[r2SCAN+rVV10] δ-NbN(100) on gallium(III) sulfide (010) (remark: this method failed a lab check: work of separation): separation work = 0.77 J/m2
[r²SCAN] thiospinel CuTi2S4 (Fd-3m): lowest plasmon excitation energy = 20.59 eV
[GW (G0W0 from r2SCAN)] CuAg2PS4 (I-4, tetragonal): computed smallest valence-to-conduction band separation at the same k-point = 2.47 eV, computed Eg (with SOC) = 2.36 eV, computed minimum vertical band gap in the presence of SOC = 2.44 eV
[r2SCAN+SOC] AuNiV4C2 (P-6m2, hexagonal): orbital magnetic moment of nickel with spins along the a axis = 0.018 μB
[G0W0 from r2SCAN, plus r2SCAN's shift by spin-orbit coupling] Ag8SnSe6 (Pmn21), on the r2SCAN structure (remark: it relaxed far from the starting structure): computed band-gap energy = 0.88 eV [experimental value: optical gap = 0.83 eV (β', 295 K, absorption edge)]
[r2SCAN with HSE06 band edges] rhombohedral double perovskite BiBa2SbO6, La_Ba: transition level (+1/-1) below Ec = 0.31 eV
[HSE06+SOC] AsTeSe2 (P1, triclinic): thermopower of the undoped material at 600 K assuming DOS-proportional scattering = -16 μV K⁻¹
[r2SCAN+SOC] PdRhCo2 (P4/mmm, tetragonal): Rh orbital magnetic moment (spin quantization axis along c) = 0.062 μB, Pd orbital magnetic moment (spin quantization axis along c) = 0.030 μB, orbital magnetic moment of rhodium with spins along the a axis = 0.063 μB, orbital magnetic moment of palladium with spins along the a axis = 0.037 μB
[r2SCAN+rVV10 shifted to the HSE06 gap] SnC2O4 (C2/c): threshold energy for direct absorption of 10 per micrometer = 5.56 eV
[r2SCAN+SOC] Ni2Fe (C2/m, monoclinic): orbital contribution to the Fe magnetic moment with spins oriented along [1 0 −0.80] = 0.059 μB, orbital contribution to the Fe magnetic moment with spins oriented along [0.45 0 1] = 0.054 μB
[r²SCAN] AuAgPdBa (R3m, rhombohedral), gold-197 Mössbauer spectra: quadrupolar splitting for Au = 3.64 mm/s, main component Vzz of the EFG tensor at Au = 34.3 ×10²¹ V/m², EFG asymmetry parameter η at the Au site = 0.00
[HSE06+SOC] CdS0.4375Se0.5625/Cd0.125Mg0.875S0.25Te0.75 on GaSb(001) (remark: the hole barrier from the first layer into the second missed its lab check): hole barrier from the first layer into the second layer = -0.316 eV
[r²SCAN] Ir4KO8 (I4/m, tetragonal): main component Vzz of the EFG tensor at Ir = 11.1 ×10²¹ V/m², EFG asymmetry parameter η at the Ir site = 0.92, unsigned quadrupole coupling constant (QCC) of Ir = 220 MHz, highest ν_NQR(Ir) = 124 MHz
[HSE06] BiTb3Li4Se8 (R-3m, rhombohedral) (remark: 4f levels left out): computed Eg (with SOC) = 2.22 eV
[r²SCAN] HfAuB (Cmcm): unsigned quadrupole coupling constant (QCC) of Au = 129 MHz, highest ν_NQR(Au) = 65.9 MHz, EFG asymmetry parameter η at the B site = 0.18
[r²SCAN] IrSnAuS3 (Cmcm, orthorhombic), gold-197 Mössbauer spectra: quadrupolar splitting for Au = 3.65 mm/s, main component Vzz of the EFG tensor at Au = 32.6 ×10²¹ V/m², EFG asymmetry parameter η at the Au site = 0.58
[r2SCAN+SOC] Sn2Co3La (P63/mmc, hexagonal): magnetic anisotropy constant K = -0.55 MJ/m³, magneto-crystalline anisotropy energy E_MCA = -0.13 meV per magnetic atom
[r2SCAN+SOC] HfGa2 (I41/amd), holes (remark: The undoped crystal's own electrons and holes change the coefficient by 10 μV/K or more up to 10²¹ per cm³ at 300 K, up to 10²¹ at 600 K and up to 10²¹ at 900 K, and the second set's often at heavier doping and lower temperature too. Those values hang on the overlap, and on giving electrons and holes the same relaxation time. HSE06 gives these bands no gap): Seebeck coefficient α for a doping density of 1e+18/cm³ at 600 K = 8 μV K⁻¹, Seebeck coefficient α for a doping density of 1e+19/cm³ at 600 K = 8 μV K⁻¹, Seebeck coefficient α for a doping density of 1e+20/cm³ at 600 K = 8 μV K⁻¹
[r²SCAN] Ir2NbHfLa (I-4m2, tetragonal), iridium-193 Mössbauer spectra: quadrupolar splitting for Ir = -3.65 mm/s, main component Vzz of the EFG tensor at Ir = -23.4 ×10²¹ V/m², EFG asymmetry parameter η at the Ir site = 0.24
[r²SCAN] Zn3Ba2Si4 (C2/m, monoclinic): AU = 0.45
[r2SCAN+rVV10] I4/mmm HfH2(112) on P43212 Y2Ge2O7(001) (remark: this method failed a lab check: work of separation): separation work = 2.01 J/m2
[r²SCAN] GaRbH2 (Pnma, orthorhombic), at 300 K: anharmonic phonon linewidth as a percentage of phonon frequency (weighted by heat capacity) = 2.9
[r2SCAN+SOC] Fe6MgGe4 (R-3m, rhombohedral): Fe orbital magnetic moment (spin quantization axis along c) = 0.061 μB, orbital magnetic moment of iron with spins along the a axis = 0.057 μB
[r2SCAN+U] Tl2HgNpI6 (R3): main component Vzz of the EFG tensor at Hg = 0.39 ×10²¹ V/m², EFG asymmetry parameter η at the Hg site = 0.00, unsigned quadrupole coupling constant (QCC) of Hg = 3.65 MHz, highest ν_NQR(Hg) = 1.82 MHz